SnMgSb2 (#160), neutral Sn monovacancy, 28-atom cell / r2SCAN+rVV10 / density of states N(E) averaged over approximately EF ± 0.4 eV 0.207 states/eV per atom
InSb (#156), neutral In monovacancy, 36-atom cell / B3LYP (remark: doubtful) / total spin magnetic moment of the cell 1 Bohr magnetons